Calculated properties

Task: estimate the WC result for orthorhombic TlF (thallium monofluoride) (space group No. 59) (remark: doubtful: it includes the strain energy of another functional's geometry).
Answer: energy of formation -1.70 eV per atom
In the lab, TlF (Pbcm) shows a formation enthalpy of -324.6 kJ/mol (298 K).

Q: What does DFT-PBEsol give for tetragonal ordered MgS0.8Se0.2 (space group No. 139)?
A: The bulk modulus is 75 GPa.